Simulation summary

DFT-PBEsol predicts that the (0001) face of β-silicon nitride (7.3 Å thick) has a calculated band-gap energy of 1.90 eV. In experiments on bulk Si3N4 (amorphous), the band gap is 5.0 eV (stoichiometric).
MS2 gives chalcopyrite LGSe a harmonic average of the effective mass of holes over crystal directions of 0.494 m0.